First-principles data

When Ce2Pt3ZnSi4 (space group P-4m2) is calculated with r²SCAN, the maximum local magnetic moment is 0.85 μ_B, the saturation magnetic polarisation Js is 0.00 T, the Fermi-level spin polarization magnitude is 0.00 % and the magnetic energy difference ΔE = E_other − EFM (lowest-energy other order) is -17 meV per magnetic atom. We ran r²SCAN on YNiAl (space group P-62m) and found that its minimum site-exchange energy of two unlike atoms is 1.27 eV. When Nb4N5 (space group I4/m) is calculated with r2SCAN+rVV10 (remark: metallic, and in good metals electrons carry most of the heat), the electronic thermal conductivity at room temperature from the Wiedemann–Franz law (r2SCAN) is 6.70 W m⁻¹ K⁻¹, the average sound velocity vm is 5.38 km/s, the maximum sound velocity over all directions is 9.78 km/s, the minimum sound velocity over all directions is 4.30 km/s, the Zac (polycrystalline) is 62.0 MRayl and the Cahill–Watson–Pohl κL,min at room temperature is 1.47 W m⁻¹ K⁻¹. We ran r²SCAN on the RaSr7Cu16Si8Se32(010) surface (space group I222) and found that its surface energy per unit area is 0.24 J m-2. We ran r2SCAN+rVV10 on TaNi2Se2S (space group P2_1/m) and found that its exfoliation energy (E_exf) is 22.93 meV/Å^2. We ran r²SCAN on the Ni2B(211) surface (space group I4/mcm) (remark: on (211), next to Ni) and found that its r²SCAN barrier height Eb for dissociative chemisorption of gaseous H2O is 0.29 eV, its Ea(H2O* dissociation, r2SCAN) is 0.96 eV, its H2O dissociation TS energy (r2SCAN) is 0.29 eV and its E_ads(dissociated H2O, adjacent fragments, r2SCAN) is -0.88 eV. When C3H4O2N2 (space group C2/c) is calculated with r2SCAN+rVV10, the hole polaron level above the VBM is 1.23 eV and the EST(h⁺) is 0.47 eV. In experiments on Ca2MnFeO5 (Pnma), the Néel temperature is 407 K (brownmillerite, approximate; short-range order persists to 500 K). When Ca2MnFeO5 (space group Pnma) (transition: Néel) is calculated with HSE06 fit to orders, Monte Carlo, the T_N from exchange constants fitted to HSE06 energies of spin configurations is 324 K.